Computed values

Task: estimate the PBEsol on HSE06 geometries result for the Si–Zn complex (SiAl–ZnAl) in wurtzite AlN in #186 (charge +1, spin 1/2, about C1 symmetry, nucleus: Zn with 4 N at 1.95 to 2.22 Å, part of the defect, 2.22 Å from the atom with the most spin) (remark: the isotropic part lacks core polarization).
Answer: ⁶⁷Zn Fermi contact parameter a -16.3 MHz and b(⁶⁷Zn) (hyperfine convention A∥ = a + 2b) 8.05 MHz

Task: estimate the HSE06 result for N on O's site next to interstitial Li in wurtzite ZnO in P63mc (charge +1, spin 1/2, about Cs symmetry, nucleus: Zn with 3 O at 1.93 to 1.94 Å and 1 N at 2.18 Å, 2.18 Å from the atom with the most spin) (remark: the isotropic part lacks core polarization).
Answer: ⁶⁷Zn Fermi contact parameter a -13.4 MHz and b(⁶⁷Zn) (hyperfine convention A∥ = a + 2b) 9.08 MHz

Q: What does HSE06 give for the Mg–W complex (MgZn–WIn) in monoclinic InGaZnO₄ in #10 (Ga and Zn ordered in rows, charge +1, spin 1, on the In site with 6 O at a mean 2.19 Å, about C1 symmetry, nucleus: Zn with 4 O at 1.96 to 2.04 Å, 3.55 Å from the atom with the most spin) (remark: sensitive to the k-mesh; the isotropic part lacks core polarization)?
A: The ⁶⁷Zn Fermi contact parameter a is 2.92 MHz and the b(⁶⁷Zn) (hyperfine convention A∥ = a + 2b) is 0.17 MHz.

Task: estimate the DD-PBE0 on HSE06 geometries result for the Nb–Zn complex (NbSn–ZnSn) in rutile SnO₂ in #136 (charge +1, spin 1, about C1 symmetry, nucleus: Zn with 4 O at 1.93 to 2.22 Å, part of the defect, 2.32 Å from the atom with the most spin) (remark: the isotropic part lacks core polarization).
Answer: ⁶⁷Zn Fermi contact parameter a -6.86 MHz and b(⁶⁷Zn) (hyperfine convention A∥ = a + 2b) 0.36 MHz

Q: What does HSE06 give for the Zn–Zn complex (ZnIn–ZnIn) in cubic In₂O₃ (charge -1, spin 1/2, on the In site with 6 O at a mean 2.18 Å and the In site with 6 O at a mean 2.19 Å, about C1 symmetry, nucleus: Zn with 6 O at 2.07 to 2.25 Å, part of the defect, 2.07 Å from the atom with the most spin) (remark: this charge is never the stable one; the isotropic part lacks core polarization)?
A: The ⁶⁷Zn Fermi contact parameter a is -25.3 MHz and the b(⁶⁷Zn) (hyperfine convention A∥ = a + 2b) is 1.68 MHz.